Simulation summary

With r²SCAN+rVV10, we obtain for AuSbSe (Pca21) an electrons per atom (filled shells, Se 4p) of 4.5 and a band centre from the valence band top (filled shells, Se 4p) of -3.33 eV.
With r2SCAN, we obtain for K3YP2O8 (P-3m1) an electrons per atom (filled shells, O 2p) of 5.1 and a band centre from the valence band top (filled shells, O 2p) of -2.46 eV.